Computed values

When thermal ALD of ZrAl3 on Al-terminated D023-ZrAl3(110) from ZrCl4, then AlH3(N(CH3)3) (doses: 10 Pa for 2 s then 100 Pa for 10 s, with 5 s purges) is calculated with a mean-field microkinetic model on RPBE//rev-vdW-DF2 (worse than guessing on published processes) (remark: this model missed its lab check; some by-products' volatility is assumed; the cycles deposit an excess of the co-reactant's metal, off the film's composition; the co-reactant alone keeps depositing its own metal), the net Al GPC at 200 °C is 50000 atoms/nm² and the net Zr GPC at 200 °C is 0.28 atoms/nm². When thermal ALD of NiAl on Al/Ni-terminated NiAl(110) from Ni(iPr-amd)2, then Al(C2H5)3 (doses: 10 Pa for 2 s then 100 Pa for 10 s, with 5 s purges, iPr-amd: N,N'-diisopropylacetamidinate) is calculated with a mean-field microkinetic model on r²SCAN+rVV10//rev-vdW-DF2 (worse than guessing on published processes) (remark: this model missed its lab check; the precursor already loosens a ligand as it lands; the model has no sink for the precursor's carbon, so any that stays limits growth; no growth of NiAl, with solid AlN favoured; that may be false, as this functional puts deposition too far uphill), the net Al GPC at 200 °C is 0.00 atoms/nm², the net Ni GPC at 200 °C is 0.00 atoms/nm², the net Al GPC at 300 °C is 0.012 atoms/nm² and the net Ni GPC at 300 °C is 0.00 atoms/nm². We ran a mean-field microkinetic model on rev-vdW-DF2 (worse than guessing on published processes) on thermal ALD growth of CoAl (CoH(PF$_{3}$)$_{4}$ → AlH$_{3}$(N(CH$_{3}$)$_{3}$)) on CoAl(110) with mixed Al/Co termination (doses: 10 Pa for 2 s then 100 Pa for 10 s, with 5 s purges) (remark: this model missed its lab check; growth from the precursor alone may be false; the cycles deposit an excess of the co-reactant's metal, with solid Al4C3 favoured; the co-reactant alone keeps depositing its own metal; not yet steady) and found that its net Al GPC at 100 °C is 440000 atoms/nm². We ran a mean-field microkinetic model on optB88-vdW//rev-vdW-DF2 (worse than guessing on published processes) on Ni$_{2}$Al$_{3}$ grown by thermal ALD on Al-terminated Ni$_{2}$Al$_{3}$(10$\bar{1}$1) with the pulse sequence Ni(CH2CHCH2)Cp → AlI$_{3}$ → H$_{2}$ (doses: 10 Pa for 2 s then 100 Pa for 10 s then 100 Pa for 10 s, with 5 s purges) (remark: this model missed its lab check; growth from the precursor alone may be false; the model has no sink for the precursor's carbon, so any that stays limits growth; no growth of Ni2Al3, with solid C favoured; that may be false, as this functional puts deposition too far uphill) and found that its net Al GPC at 100 °C is 0.00 atoms/nm², its net Ni GPC at 100 °C is 0.00 atoms/nm², its net Al GPC at 200 °C is -0.0055 atoms/nm², its net Ni GPC at 200 °C is 0.00 atoms/nm², its net Al GPC at 300 °C is 0.00 atoms/nm² and its net Ni GPC at 300 °C is 0.00 atoms/nm².